Calculated properties

| Crystal | Space group | Case | Functional | Remark | Result |
|---|---|---|---|---|---|
| the gas-phase dissociative electron attachment e⁻ + Ge(tBu)Cl3 → Ge(tBu)Cl2⁻ + Cl | - | - | r2SCAN-D4//ωB97X-D3(BJ) | not checked against measurements | 0 K thermochemical limit for the reaction 1.21 eV |
| W-doped stepped Ir(211) (one dopant atom on the Ir site 4.6 Å below the surface) | - | - | rev-vdW-DF2 | this method missed its lab check on pure metals | substitutional formation energy E_form (W supplied by solid tungsten, Ir removed to solid iridium) -1.08 eV |
| β-Si3N4(0001) with 6.0 OH and 6.0 NH per nm² | - | tetraisopropoxohafnium adsorbed, 1.50 nm² cell, gas at 10 Pa | transition-state theory on HSE06-D3(BJ)//r2SCAN+rVV10 | not checked against measurements; the slab has a lower form | log10(equilibrium coverage) of the molecularly adsorbed species at 250 °C, as a fraction of sites and with reactions neglected -2.4 |
| aqueous cleavage of the In-O bond of In(OH)2(H2O)-OSn(OH)3 (a cluster model of an oxide of In, Ga, Zn or Sn, such as IGZO or ITO) by HF2⁻ | - | microsolvated by 3 extra waters, 1 mol/L etchant, metal binds the entering ligand first | ωB97M-V/SMD//B3LYP-D4 | this method missed its lab check; the change with temperature is unreliable; rough, as its top isn't a saddle; the metal has fewer neighbors than in many solids, so may react far more easily than its film; the metal may hold too few waters; ωB97M-V's barriers on metals are below measured ones; forms with a further bridge, which can be much lower, were left out | free energy of activation ΔG_act (80 °C, max. rise from reactants or any prior minimum) 33.4 kJ mol⁻¹; log10 of the Eyring rate constant per bond (s⁻¹) at 80 °C and 1 M etchant 7.9 |
| α-cristobalite SiO2(101) surface with 4.9 single silanol groups/nm² | - | reaction O-InMe2* + NH2 → O-InMe(CH2)* + NH3 (hydrogen abstraction by a radical; following O-H* + InMe3 → O-InMe2* + CH4; the grafted In is bonded to one O and one OH of the surface), in-plane supercell area of 1.63 nm² | r2SCAN+rVV10 | - | E_HOMO − E_vac of the slab after the reaction step with any gaseous product removed -5.92 eV; vacuum-aligned lowest empty level of the slab after reaction and purge of any gaseous product -2.76 eV; change in outward dipole moment per cell from the pre-reaction to the post-reaction surface (any gaseous product removed) -0.04 e Å |
| IGZO (ZnInGaO4) | R3m | In-site Mg, ordered host, defect charge +1, carrier scattering of phonons omitted, direction-averaged | r2SCAN + T-matrix and Boltzmann transport | this method missed its lab check on dopants that give free carriers; the defect's scattering is probably a little low; the real, disordered material conducts heat much less well | concentration of defects at which the phonon thermal conductivity at 300 K falls by 10% 2.6e+19 per cm³; concentration of defects at which the phonon thermal conductivity at 300 K falls by 50% 4.6e+20 per cm³ |
| gaseous Rh(chd) | - | name: (1,3-cyclohexadiene)rhodium | binary-encounter-Bethe (BEB) theory on Hartree-Fock orbitals with an ωB97M-V threshold | not checked against measurements; Hartree-Fock's electronic state may differ from DFT's | total cross section for ionization by electron impact at 8 eV 0.473 Å²; total cross section for ionization by electron impact at 10 eV 1.18 Å²; total cross section for ionization by electron impact at 12 eV 2.31 Å²; total cross section for ionization by electron impact at 15 eV 4.61 Å²; total cross section for ionization by electron impact at 20 eV 8.85 Å²; total cross section for ionization by electron impact at 30 eV 14.9 Å² |
| lithium metaniobate (LiNbO3) | R3c | structure type LiNbO3, shear plane (0001), shear direction [1-100], other σij = 0 | r2SCAN | - | Nb-O bond length (most elongated bond of this type) under a shear strain of 14% 2.488 Å; Nb-O bond length (most elongated bond of this type) under a shear strain of 15% 2.518 Å; Nb-O bond length (most elongated bond of this type) under a shear strain of 15.8% 2.543 Å; Nb-O bond length (most elongated bond of this type) under a shear strain of 16.6% 2.572 Å; Nb-O bond length (most elongated bond of this type) under a shear strain of 17.5% 2.602 Å |
| amorphous SiO2 (densified) containing one interstitial Na atom | - | for q = +1, averaged over cells with only the lowest-energy site of each counted | r2SCAN | this method missed its lab check; the glass is a bond-switching model | NN distance around Na 2.40 Å |
| Si(111):H with a single H on every topmost Si atom | - | surface Si atom (bonded to 3 Si, and to O of the adsorbate; level with the adsorbate-free surface's top heavy atom) beside reacted acetic acid (turned into C2H5O2 (with H from the slab, on Si)), adsorbed at a surface density of 0.87 × 10¹⁴ per cm² | r2SCAN on r2SCAN+rVV10 geometries | other products may be lower | ground-state QTAIM charge of Si 0.88 e; Bader charge on Si in the core-hole state, including the charge of the hole -0.33 e |
| monoclinic (P21/c) ZrO2 | - | clamped to the polar phase's (111) plane at -1% biaxial strain, in its own lowest orientation | r2SCAN+rVV10 | not checked against measurements; the monoclinic phase is strongly distorted | relative energy with respect to the ferroelectric Pca2_1 film 30.0 meV per formula unit |
| hydrogenated amorphous silicon carbonitride (SiCN:H) with 39% H (modelled as Si36N22C28H54) | - | reaction Si-N + NH3 → Si-NH2 + H-N of one molecule with one Si-N bond, at one 1.72 Å bond picked as typical, with the attacked Si bonded to 3 N and 1 C, and the leaving N to 1 H and 2 Si at angles of 118° and 128° to the bond, with the molecule beside it, before it reacts | r2SCAN+rVV10 | the glass is a bond-switching model | separation between the Si under attack and the departing N 1.72 Å; interatomic distance from the attacked Si center to the N of the reacting molecule 5.24 Å; distance between the N of the molecule and the transferred H 1.02 Å; distance of the transferred hydrogen atom from the leaving nitrogen atom 3.68 Å |
| Sn_Mo in MoSi2(112) (tetragonal, Si-terminated, site depth 3.1 Å) | - | - | BEEF-vdW on rescaled rev-vdW-DF2 geometries | the same calculation in rev-vdW-DF2 missed its lab check on pure metals; metastable, as a structure with a displaced host atom lies lower | energy change on replacing one molybdenum atom with tin (source: solid α-tin, sink: solid molybdenum) 4.35 eV; solute segregation energy (zero at the corresponding site 5.0 Å deep, negative where this site is more stable) -0.73 eV |
| the gas-phase dissociation ZnMe(StBu) → Zn(StBu) + CH3 | - | - | B2GP-PLYP-D3(BJ)//ωB97X-D3(BJ) | not checked against measurements | bond cleavage energy at 0 K 3.04 eV |
| Al2SiO5/GaN(0001) stack | - | O atom (bonded to 3 Al at 1.74 to 1.94 Å; 1.3 Å into the amorphous Al2SiO5 from the interface at the N face (000-1) of GaN) in a stack | r2SCAN ΔSCF on HSE06 geometries | atoms' shifts narrowly missed their lab check; one small model of the interface | O 1s CLS vs. mean BE inside a-Al2SiO5 -0.11 eV |
| Sr4Ti3O10 in the Ruddlesden-Popper structure | - | (001) film at +2% biaxial strain, space group Aea2, the ideal Ruddlesden-Popper cell's axes a ≤ b | LDA | the same calculation in PBEsol on the r2SCAN+rVV10 structure missed its lab check | electronic contribution to the permittivity along a 5.50; high-frequency dielectric constant along b 5.50; optical permittivity ε∞ along c 5.49 |